DFT results

With GGA-PBEsol, we obtain for Fe5Ni3 (space group No. 65) a computed band gap of 0.00 eV.
Calculations on Ge4SSe2Te (space group P4/mmm) with GGA-PBEsol yield a minimum optical phonon frequency ω_min at the Γ point (imaginary modes negative) of -116.1 cm^-1.
Calculations on C12Br8N4S2 (space group No. 12) (in the unit cell of C12Cl8N4S2) with HSE06+D3(BJ) (remark: doubtful: the gap is so narrow that the bands may be crossed or inverted) yield a computed band gap of 0.04 eV.
With GGA-PBEsol, we obtain for Al7As3Bi4 (space group R3m) a V/N of 27.9 Å³/atom.
With r²SCAN, we obtain for Ba2Ag4In3Ga (space group P-4m2) a V/N of 26.2 Å³/atom.
Calculations on Pb2MgSn3S6 (space group No. 12) with HSE yield a computed band gap of 0.77 eV.
With HSE06+D3, we obtain for ordered Ga0.625Al0.375Te0.375Se0.625 (space group No. 156) (at 2 GPa) (remark: doubtful: two programs disagree under rev-vdW-DF2) a harmonic average of the effective mass of holes over crystal directions of 0.307 m_e.
Calculations on CoBiO (space group No. 166) with GGA-PBEsol (remark: doubtful) yield a near-E_F spin polarization of -30.16 %.